DFT results

mTASK gives β-molybdenum disilicide (P6_222, #180) (under uniaxial strain of -1.5% in the [11-20] direction) a strong optical absorption onset E_onset at 10 μm⁻¹ of 1.569 eV, a reflectivity R(λ = 589 nm) of 52.47 %, a RI at 589 nm of 5.827, an optical constant k at λ = 589 nm of 1.560, a RI at 193 nm of 3.134 and an optical constant k at λ = 193 nm of 3.444. As measured, unstrained MoSi2 (C11b, I4/mmm) has a refractive index of 2.991 (single crystal, at 400 nm, along c, ellipsometry).
HSE06 gives antimony(III) oxide (P6_3mc, #186) (at p = 4 GPa) an a of 7.355 Å, a c of 5.629 Å, a mass density of 7.343 g/cm3, an average nearest-neighbor distance of 2.068 Å, a shortest Sb nearest-neighbour distance of 1.979 Å and a maximum first-shell Sb–neighbour separation r_max of 2.180 Å. Experimentally, Sb2O3 (phase not stated) at ambient pressure has a density of 5.76 g/cm³ (one of two listed values).
PET-MAD-S 1.6 (machine-learned potential) predicts that kesterite Ag2ZnSiS4 has a compression modulus of 63 GPa.
rVV10 predicts that carbon disulphide (Pa-3, #205) has a direction-averaged hole mass mh (harmonic mean) of 1.515 m_0, an arithmetic mean of the Voigt and Reuss shear moduli of 3.34 GPa, a Young's modulus (Voigt–Reuss–Hill average) of 8.91 GPa, an elastic constant C11 of 11.92 GPa and an elastic constant C12 of 7.34 GPa.
r²SCAN gives Ca2PN3 (Cmce, #64) (remark: doubtful) a direction-averaged hole mass mh (harmonic mean) of 1.028 m_0.
HSE06+D3(BJ) gives C28H12F4N4O2S2 (P-1) (at 4 GPa) a theoretical lowest direct bandgap of 0.803 eV.
PET-MAD-S 1.6 (machine-learned potential) predicts that intermetallic CdZr2Mo (P4/mmm, #123) has a formation enthalpy of -0.15 eV atom⁻¹.
PBEsol gives ZnAl5 (Cmmm) (remark: without LO-TO splitting) a highest phonon wavenumber at q = 0 (without LO–TO splitting) of 314 cm^-1.
PBEsol gives B20 PtAl (under uniaxial strain of -0.8% in the [001] direction) a density of states within about 0.2 eV of the Fermi energy of 0.204 states/eV per atom, an E_strained − E_unstrained of 0.698 meV atom⁻¹ and a uniaxial stress (tension positive) of -1.850 GPa.
CHGNet 0.3.0 (machine-learned potential) predicts that hexagonal hafnium diboride (under uniaxial strain of +3% in the [0001] direction) has a lowest zone-centre optic mode frequency (negative when imaginary) of 221.3 cm^-1.
PBEsol gives Cs2MnCl4 (I4/mmm) (remark: not the ground state) a compression modulus of 21 GPa.
HSE06 predicts that Hf2ZrSiC4 (P3m1, #156) (ordering with P3m1 symmetry, 40% of pairs unlike) has a V/N of 14.6 A^3/atom.
r²SCAN predicts that intermetallic Mo4Mn5CrCo2 (C2/m, #12) has a density of states within about 0.4 eV of the Fermi energy of 1.064 states/eV per atom, an arithmetic mean of the Voigt and Reuss shear moduli of 138.4 GPa, a Young's modulus (Voigt–Reuss–Hill average) of 359.4 GPa, a Hill-averaged Poisson ratio of 0.299, a longitudinal sound speed in the polycrystalline material of 7.134 km s⁻¹ and a transverse wave speed cT in a polycrystalline solid of 3.822 km s⁻¹.
DSH predicts that SiO2 (P6322) has a strong optical absorption onset E_onset at 10 μm⁻¹ of 12.66 eV, a reflectivity R(λ = 589 nm) of 2.232 %, a RI at 589 nm of 1.351, an optical constant k at λ = 589 nm of 0.000, a RI at 193 nm of 1.389 and an optical constant k at λ = 193 nm of 0.000. In experiments on SiO2 (quartz), the refractive index is 1.544 (at 589 nm, uniaxial crystal).
MS-B86bl predicts that Zr4SnC2Sb (P-6m2, #187) (at p = 3 GPa) has a V/N of 17.6 A^3/atom.
OFR2 predicts that FeCo3B4 (Pm) (-2.25% uniaxial strain along [010]) has a net magnetization of 0.12 μ_B/atom.
r²SCAN predicts that the potassium zinc cobalt hydride KZnCoH6 (P312, #149) (at p = 20 GPa) has a theoretical lowest direct bandgap of 1.171 eV.
r²SCAN gives Ba2ZnO3 (P-3m1) an electron band mass of 0.37 m_0.
PET-OMat-S (machine-learned potential) gives the strontium gold arsenide SrAuAs (P-6m2, #187) (biaxially strained by +1.6% in the (0001) plane) a V/N of 26.0 A^3/atom.
LDA gives the chromium germanide Cr7Ge (Pm-3, #200) a V/N of 11.2 A^3/atom.
r²SCAN gives intermetallic WMo2Pt2 (I4mm, #107) a density of states within about 0.2 eV of the Fermi energy of 0.530 states/eV per atom.
PBEsol predicts that the titanium indium oxide Ti3InO (Cmcm, #63) (at p = 6 GPa) has a density of states within about 0.2 eV of the Fermi energy of 0.575 states/eV per atom.
r²SCAN predicts that In2Ga3As2Bi3 (Imm2, #44) (biaxially strained by -0.75% in the (001) plane) has a density of states within about 0.2 eV of the Fermi energy of 0.066 states/eV per atom, an E_strained − E_unstrained of 0.864 meV atom⁻¹ and a direction-averaged in-plane stress σip (positive for tension) of -0.551 GPa.
LDA (VWN) gives intermetallic ZrTi4Co (P4/mmm, #123) a density of states within about 0.2 eV of the Fermi energy of 1.129 states/eV per atom and a maximum local spin moment of 0.000 μ_B.